We ran r2SCAN on trigonal NaGaW2O8 (space group #164) and found that its photon energy at which the absorption coefficient reaches 10 μm⁻¹ is 5.247 eV, its optical reflectivity at a wavelength of 589 nm is 10.57 %, its optical constant n at 589 nm is 1.963, its k (589 nm) is 0.000, its optical constant n at 193 nm is 2.025 and its k (193 nm) is 0.953.